- ZrO2 (amorphous), reaction Zr-O + NH3 → Zr-NH2 + H-O of one molecule with one Zr-O bond, lowest found in a search over such bonds: PBE0-D3(BJ) on r2SCAN+rVV10 geometries (remark: the same calculation in r2SCAN+rVV10 missed its lab check on reaction energies; a learned potential made the glass; the search is unsure in glasses with a metal; the attacked bond doesn't fully break) reaction energy ΔE referenced to the isolated molecule and the bare glass, negative if favorable -0.13 eV
- amorphous In2O3, In atom (bonded to 5 O; to 6 O without the defect; 2.36 Å from the defect) at an O vacancy (charge +2; the missing O was bonded to 3 In; nearest metals In at 2.2 Å, In at 2.4 Å, In at 2.6 Å, In at 3.2 Å and In at 3.6 Å): DFT-r2SCAN (remark: not checked against measurements; a learned potential made the glass; without the cell's charged background, about 0.2 eV higher per unit of positive charge; with the core hole its sign may differ) In 1s XPS binding energy shift (initial-state approximation) referenced to the mean of all In sites in the defect-free film 0.10 eV, defect-induced initial-state shift in the In 1s binding energy of the same atom 0.45 eV
- amorphous In-Zn mixed oxide with a molar In-to-Zn ratio of 1:3, Zn atom (bonded to 4 O; 3.99 Å from the defect) at an O vacancy holding two H (charge 0; as two H on metals; the missing O was bonded to 3 In and 1 Zn; nearest metals In at 2.1 Å, Zn at 2.1 Å, In at 2.2 Å, In at 2.6 Å and Zn at 2.9 Å): LAK on r2SCAN geometries (remark: such values missed their lab check; a learned potential made the glass) zinc-67 quadrupolar coupling C_Q -11.4 MHz
- dissociative ionization of gaseous Co(CO) by electron impact yielding Co⁺ + CO + 2 e⁻: PBE0-D3(BJ)//ωB97X-D3(BJ) (remark: not checked against measurements) E_th (thermochemical, 0 K) 8.70 eV
- Al(CH3CH(CH2)CH3)2(N(CH3)2) adsorbed on Al-terminated γ-TiAl(110): rev-vdW-DF2 ΔZPVE on adsorption 0.02 eV, net atoms-in-molecules (AIM) charge of the adsorbate -0.61 e, ΔWF on adsorption, 1.83 nm² per adsorbate -0.26 eV, highest adsorbate normal-mode frequency (harmonic approximation) 3003 1/cm
- Al7BN8 (No. 8), point defect As_B, an ordered alloy, with the pure elements as reservoirs: r2SCAN with HSE06 band edges (remark: not checked against measurements) formation energy for E_F in the middle of the band gap 2.93 eV, ground-state defect charge for E_F − E_V = E_g/2 2 e
- (111) surface of silicon with every outermost atom terminated by a single fluorine atom, etch step (*Si)3SiF + MeOH(g) → (*Si)3Si(OCH3) + HF(g) (MeOH replacing F), 1.15 nm² cell: HSE06-D3(BJ)//r2SCAN+rVV10 (remark: r2SCAN+rVV10 missed its lab check on barriers) reaction barrier measured from the adsorbed initial state 0.86 eV, energy of the transition state with respect to the infinitely separated reactants 0.59 eV, E(TS) − E(adsorbed products) 0.68 eV, overall activation barrier including desorption (largest uphill energy difference from any state to a later one) 0.86 eV
- surface reaction CNH_ads → NH_ads + C_ads at the Al-terminated (110) surface of Al3Ta: harmonic transition-state theory on rev-vdW-DF2 (remark: this method missed its lab check on barriers) log10 of the forward rate coefficient in s⁻¹ at 200 °C 4.5, log10 of the forward rate coefficient in s⁻¹ at 300 °C 5.9, log10 of the forward rate coefficient in s⁻¹ at 400 °C 6.9, log₁₀(k_−1/s⁻¹), reverse step, per site with θ = 1 for each reacting adsorbate, T = 300 °C 0.7
- a Si dangling bond (backed by one Ge, one O and one Si) near the interface of SiO2 on Si0.5Ge0.5(001) strained to Si, 0.7 Å into the Si0.5Ge0.5 from interface 2, total charge +1, reaction: among the atoms of Si-H + H in a bond of the channel, a step that breaks Si-H and Si-H and forms Si-Si and H-H: HISS (remark: one path at one site in one model; a more direct path may be much lower; the H2 is bound to the site; the same calculation in HSE06 missed its lab check) activation energy of the forward reaction 1.32 eV, E_a,rev 0.86 eV
- TiSi2 (No. 70), point defect Sb_Si, with a the shortest axis and c the longest: DFT-r2SCAN relaxation volume in a 192-site supercell 10.1 Å³, d_min(defect–Ti) 2.63 Å, net atomic charge of the Sb defect atom from Bader analysis -0.59 e
- amorphous Al2O3 surface with an OH density of 7.2 nm⁻², reaction O-H* + GaMe3 → O-GaMe2* + CH4 (GaMe3 = trimethylgallium), 1.11 nm² cell, gas at 10 Pa: transition-state theory on optB88-vdW//r2SCAN+rVV10 (remark: not checked against measurements; one patch of a glass that a learned potential made; the slab has a lower form) k_B T² d ln k_des/dT for the gaseous product at 250 °C 0.15 eV, log10 of the desorption rate constant of the gaseous product in s⁻¹ at 250 °C 11.1
- monoclinic Ga2O3, (C_O–N_O) defect complex, charge 0, spin 1/2, on the O site with 3 Ga at a mean 1.87 Å and the O site with 3 Ga at a mean 1.87 Å, about Cs symmetry, nucleus: O with 3 Ga at 1.84 to 1.96 Å, 3.11 Å from the atom with the most spin, mean of 2 alike: DFT-HSE06 (remark: this charge is never the stable one) ¹⁷O HFC principal value A_ii (lowest in magnitude) -11.7 MHz, principal component of A(¹⁷O) with the second-largest magnitude -11.9 MHz, principal component of A(¹⁷O) with the largest absolute value -27.4 MHz, core-polarisation term of the isotropic ¹⁷O HFCC 3.98 MHz
- process Co(O2CH)2(g) + e⁻ → Co(O2CH)(g) + O2CH⁺(g, rearranged) + 2e⁻: B2GP-PLYP-D3(BJ)//ωB97X-D3(BJ) (remark: not checked against measurements; spin-contaminated; an electronic state is unsure) E_th (thermochemical, 0 K) 12.73 eV
- amorphous In-Zn oxide (In:Zn = 1:1), hydroxyl's O at interstitial H (charge +1): LAK on r2SCAN geometries (remark: such values missed their lab check; a learned potential made the glass; some sites aren't minima in HSE06; most sites include a lasting rearrangement of the glass) mean absolute nuclear quadrupole coupling constant C_Q of oxygen-17 across the 3 sites bonded to 1 indium and 2 zinc neighbours 5.91 MHz, size of the quadrupole coupling C_Q of ¹⁷O (mean over the 3 sites where it's bonded to 3 Zn) 4.02 MHz
- β-Si3N4(10-10) after N → 3 Cl substitution at 3.0 sites/nm² on the clean surface, 1.32 nm² cell: r2SCAN+rVV10 (remark: a rebuilt layer, which a real surface needn't reach; this coverage is unstable against its neighbours, or a lower structure was missed) mean Bader charge on the unmodified surface, lifted Si bonded to 1 added Cl 3.16 e, mean Bader charge on the modified surface, lifted Si bonded to 1 added Cl 3.14 e, mean intact Si–N back-bond length prior to modification for a raised surface Si atom that binds 1 added Cl 1.672 Å, mean interatomic distance r(Si–N) in the modified structure for intact back bonds of outward-displaced surface Si coordinated by 1 added Cl 1.751 Å
- wurtzite Al0.67Sc0.33N with Mg on 8.33% of the cation sites and O on 8.33% of the anion sites, stress-free, one quasi-random Al28Sc16Mg4N44O4 cell, single domain: DFT-HSE06 (remark: not checked against measurements) stiffness tensor element c11 296 GPa, stiffness tensor element c12 149 GPa, stiffness tensor element c13 131 GPa, stiffness tensor element c33 177 GPa, stiffness tensor element c44 105 GPa
- polar orthorhombic (Pca21) ZrO2 with Ba on 3.12% of the cation sites and compensating vacancies on 1.56% of the O sites, (001) film at -2% biaxial strain, one quasi-random Zr31BaO63 cell: r2SCAN+rVV10 average Born effective charge of Ba 2.88 e, average Born effective charge of Zr 5.36 e, average Born effective charge of O -2.68 e
- amorphous In-Ga-Zn oxide (In:Ga:Zn = 3:1:2), O atom (bonded to 1 In and 2 Zn; to 2 In and 2 Zn without the defect; 2.67 Å from the defect) at an O vacancy holding one H (charge +1; as H on metal; the missing O was bonded to 3 In and 1 Zn; nearest metals Zn at 1.7 Å, In at 2.2 Å, In at 2.5 Å, In at 2.6 Å and In at 3.4 Å): LAK on r2SCAN geometries (remark: such values missed their lab check; a learned potential made the glass; includes a lasting rearrangement of the glass; the sign means little, as η is near 1) oxygen-17 quadrupolar coupling C_Q -4.12 MHz
- gas-phase reaction AlH(CH3)F → AlHF + CH3: a collision-limit estimate on CCSD(T)//PBE0-D3(BJ) with Lindemann falloff (remark: not checked against measurements) lg(k_upper / s⁻¹) at 300 °C, 100 Pa of N2 -14.6
- amorphous SiO2 surface with an OH density of 4.1 nm⁻², reaction Ru(dmbd)(CO)3 → Ru(dmbd)(CO)2* + CO (Ru(dmbd)(CO)3 = tricarbonyl(2,3-dimethylbutadiene)ruthenium) at a full inhibitor layer of butylphosphonic acid (bound by BuPO3H2 + OH* → PC4H10O3* + H2O; 3.4 per nm²), 1.45 nm² cell, gas at 10 Pa: transition-state theory on rev-vdW-DF2//r2SCAN+rVV10 (remark: not checked against measurements; from a constrained structure, not a true saddle; one patch of a glass that a learned potential made; the final products' energy is unknown; the slab has a lower form; with estimated vibrations) log10 of the net turnover frequency in s⁻¹ at 150 °C, neglecting competing reactions -59.2, log10 of the net turnover frequency in s⁻¹ at 250 °C, neglecting competing reactions -48.1, log10 of the net turnover frequency in s⁻¹ at 350 °C, neglecting competing reactions -40.5
- bare Pt(111), reaction HfCp2Cl2 → C10H9Cl2Hf* + H* (by C-H scission; HfCp2Cl2 = dichlorobis(cyclopentadienyl)hafnium), 1.07 nm² cell: r2SCAN+rVV10 (remark: not checked against measurements; its electronic state is in doubt) energy change from isolated reactants to adsorbed products, surface annealed -1.92 eV
- amorphous InGaZnO4, O atom (of a hydroxyl; neighbours Zn at 1.96 Å (which has 4 O), Ga at 2.01 Å (4 O); H at 0.980 Å; 0.98 Å from the defect) at interstitial H (charge -1; as a hydroxyl; nearest metals Ga at 2.6 Å, Zn at 2.6 Å, Zn at 2.7 Å, In at 3.0 Å and Ga at 3.2 Å): DFT-r2SCAN (remark: not checked against measurements; a learned potential made the glass; it may ionize in a larger cell; metals trap two of the electrons, and in HSE06 such forms are almost never as stable as charge +1; includes a lasting rearrangement of the glass; without the cell's charged background, about 0.2 eV higher per unit of positive charge; with the core hole its sign may differ) O 1s XPS binding energy shift (initial-state approximation) referenced to the mean of all O sites in the defect-free film -0.13 eV, defect-induced initial-state shift in the O 1s binding energy of the same atom -0.15 eV
- surface-bound OH on the mixed Al/Rh-terminated (110) plane of RhAl, 1.01 nm² cell: optB88-vdW//rev-vdW-DF2 (remark: not checked against measurements; lies above a mixture of thinner and denser layers in rev-vdW-DF2) mean energy of formation per adsorbate from H2O(g) and H2(g) at 5.9 per nm² -0.80 eV, mean energy of formation per adsorbate from H2O(g) and H2(g) at 7.9 per nm² -0.80 eV
- the reaction Ir(acac)(CO)2* + H* → Ir(CO)2* + Hacac* on Ir(211), Hacac: acetylacetone (enol), acac: acetylacetonate: rev-vdW-DF2 (remark: this method puts whole depositions too far uphill) reaction energy for separately adsorbed reactants and products -0.12 eV
- intermediate in the addition reaction MoO2Br2 + BH3 → MoH(O)(BH2O)Br2 in the gas phase, singlet, with both the old and the new bonds: ωB97X-D3(BJ) entropy with respect to the infinitely separated reactants (298 K, 1 bar) -145.9 J/(mol K), Mo–B bond length (additional bond between the reactants) 2.39 Å, Mayer bond order for the additional inter-reactant Mo-B bond 0.28, Hirshfeld charge of the first reactant fragment 0.09 e
- sphalerite-structure ZnO:Be (8.33 at.% of cations), stress-free, one quasi-random Zn44Be4O48 cell: r2SCAN+rVV10 volume per cation site 22.37 Å³
- gas-phase dissociative electron attachment e⁻ + HNEtMe → C2H5 + NHMe⁻, parent molecule: ethylmethylamine: B2GP-PLYP-D3(BJ)//ωB97X-D3(BJ) (remark: not checked against measurements) E_th (thermochemical, 0 K) 2.99 eV
- an isolated pair of neutral Hg atoms, lowest electronic state found, head-on collision, by centre-of-mass energy: scalar-relativistic CCSD(T) (remark: not checked against measurements) turning-point distance for a collision energy of 1 eV 2.450 Å, turning-point distance for a collision energy of 3 eV 2.185 Å, turning-point distance for a collision energy of 10 eV 1.895 Å, turning-point distance for a collision energy of 30 eV 1.630 Å, turning-point distance for a collision energy of 100 eV 1.332 Å, turning-point distance for a collision energy of 300 eV 1.066 Å
- nonpolar layered hexagonal AlN in which the layers are held flat, zinc substitutes for 18.8% of the cations and 6.25% of the nitrogen sites are left empty to compensate, stress-free, one quasi-random Al39Zn9N45 cell: r2SCAN+rVV10 effective coordination number of Al 4.4, average length of bonds to Al 1.934 Å, effective coordination number of Zn 4.0, average length of bonds to Zn 2.029 Å, effective coordination number of N 4.5, average length of bonds to N 1.946 Å
- the reaction AlH(acac)* → Al(acac)* + H* on Ni(111), acac: acetylacetonate: rev-vdW-DF2 Al–H distance in the transition state, breaking bond 2.09 Å, transition-state imaginary-mode wavenumber with immobile slab atoms, sign dropped 426 1/cm, net atomic Bader charges summed over the adsorbate in the transition state 0.90 e
- amorphous TiO2 surface with an OH density of 4.1 nm⁻², reaction C6H6N* + H2 → aniline + H* at a full inhibitor layer of aniline (bound by aniline + OH* → C6H6N* + H2O; 2.7 per nm²), 1.46 nm² cell: r2SCAN+rVV10 (remark: one patch of a glass that a learned potential made) H–N separation at the saddle point for the bond that forms 1.37 Å, H–Ti separation at the saddle point for the bond that forms 1.94 Å, H-H distance at the transition state, for a bond that the reaction breaks 0.99 Å, d_TS(N–Ti) of the bond cleaved in the reaction 2.09 Å, lower bound for the imaginary normal-mode frequency of the first-order saddle point 1220 1/cm, zero-point energy difference between the transition state and the separated reactants 0.11 eV
- gas-phase reaction GaCl2(acac) → GaCl2 + acac, acac: acetylacetonato: CCSD(T)//PBE0-D3(BJ) (remark: not checked against measurements) bond dissociation energy at 298 K (as an enthalpy) 443.3 kJ mol⁻¹